Simulation summary

According to r2SCAN's bands fitted to HSE06's (with spin-orbit coupling), LaGaSe2 in R-3m (temperature: 600, bands: hse06, carriers: holes, doping: 19) has an Eg used (HSE06+SOC) of 1.53 eV.